DFT-PBEsol run on SnGe₆ [P1̄], neutral germanium vacancy (V_Ge) (site 4 of 6), 28-atom cell finished: calculated gap between filled and empty levels = 0.000 eV
rVV10 run on Hg₃ZrSe₂Cl₆ [P2₁/c], neutral mercury vacancy (V_Hg) (site 1 of 2), 24-atom cell finished: net spin moment of the cell = 2 μB, largest spin moment on one atom = 0.544 μB